Ga on Si's site next to Sn on Si's site in diamond cubic Si (Fd-3m) (charge 0, spin 1/2, about C3v symmetry, nucleus: Si with 3 Si at 2.34 to 2.36 Å and 1 Ga at 2.36 Å, 3.94 Å from the atom with the most spin, mean of 3 alike) was studied in r²SCAN on HSE06 geometries (remark: probably depends on the cell's size), where its Voronoi atomic spin population ρ equals 0.021 electrons.